With PBE, we obtain for Al4CuPt (Cmme, #67) (remark: doubtful: it includes the strain energy of another functional's geometry) an enthalpy of formation of -0.4 eV atom⁻¹. Calculations on BrNNaTi (R3m, #160) with LAK (remark: doubtful: it includes the strain energy of another functional's geometry) yield an enthalpy of formation of -1.2 eV atom⁻¹. Calculations on Al4AsGa2P2Sb3 (Pm, #6) with PBEsol yield an enthalpy of formation of -0.2 eV atom⁻¹. Calculations on Sc2GaN3 (P-3m1) with revTPSS (remark: doubtful: it includes the strain energy of another functional's geometry) yield an enthalpy of formation of -1.3 eV atom⁻¹. With PBE, we obtain for Al8InN12ScY2 (Cm, #8) (remark: doubtful: it includes the strain energy of another functional's geometry) an enthalpy of formation of -1.3 eV atom⁻¹. With LDA, we obtain for yttrium monoaluminate (R32, #155) an enthalpy of formation of -3.7 eV atom⁻¹. Experimentally, YAlO3 (perovskite, Pnma) has a formation enthalpy of -1813.4 kJ/mol, or -3.7589 eV/atom (298 K). Calculations on InO3Sc (R-3, #148) with r2SCAN yield an enthalpy of formation of -2.8 eV atom⁻¹. Calculations on AlGa2Li2Sn (Cm, #8) with PET-OMat-S (machine-learned potential) yield an enthalpy of formation of -0.2 eV atom⁻¹. With SevenNet-l3i5 (machine-learned potential), we obtain for Bi2BrClO4Sr2 (Amm2, #38) an enthalpy of formation of -2.0 eV atom⁻¹. With SCAN, we obtain for CoNi4Si5 (Cmmm) (remark: doubtful: it includes the strain energy of another functional's geometry) an enthalpy of formation of -0.3 eV atom⁻¹. With PBE, we obtain for CoNi6PtSi8 (Pm, #6) (remark: doubtful: it includes the strain energy of another functional's geometry) an enthalpy of formation of -0.5 eV atom⁻¹. Calculations on Hg2S4SeZn3 (R3m, #160) with PBEsol+D3 (remark: doubtful: it includes the strain energy of another functional's geometry) yield an enthalpy of formation of -0.5 eV atom⁻¹. Calculations on Cs2TlInF6 (Fm-3m) with PBEsol+D3(BJ) yield an enthalpy of formation of -2.7 eV atom⁻¹. Calculations on Al4AsP3 (Cm, #8) with PET-OMat-S (machine-learned potential) yield an enthalpy of formation of -0.6 eV atom⁻¹. With PET-OMat-S (machine-learned potential), we obtain for MnP-type MoAs (Pnma) an enthalpy of formation of -0.2 eV atom⁻¹. Calculations on BiSb3Se2Te2S2 (Cm) with PET-OMAD-S+D3(BJ) (machine-learned potential) yield an enthalpy of formation of -0.2 eV atom⁻¹. With LDA, we obtain for S4Se3TeW4 (Pm, #6) (remark: doubtful: it includes the strain energy of another functional's geometry) an enthalpy of formation of -0.7 eV atom⁻¹. Calculations on RuTa (R-3m, #166) with PBEsol yield an enthalpy of formation of 0.0 eV atom⁻¹. Calculations on alpha-trilithium nitride with PBE (remark: doubtful: it includes the strain energy of another functional's geometry) yield an enthalpy of formation of -0.3 eV atom⁻¹. As measured, Li3N (P6/mmm) has a formation enthalpy of -164.56 kJ/mol (298 K). Calculations on Ge8PbSi3Sn2 (Cm, #8) with PBE yield an enthalpy of formation of 0.1 eV atom⁻¹. Calculations on CdPbTe2 (R3m, #160) with vdW-DF-cx (remark: doubtful: it includes the strain energy of another functional's geometry) yield an enthalpy of formation of -0.1 eV atom⁻¹. With PBE+D3(BJ), we obtain for a free-standing 2D crystal of 1T-SSeSn (1-layer slab) an enthalpy of formation of -0.3 eV atom⁻¹. Calculations on B4CoMn (Pmm2, #25) with PBE (remark: doubtful: it includes the strain energy of another functional's geometry) yield an enthalpy of formation of -0.3 eV atom⁻¹. With LDA, we obtain for Cr3Si2V3 (R32, #155) (remark: doubtful: it includes the strain energy of another functional's geometry) an enthalpy of formation of -0.5 eV atom⁻¹.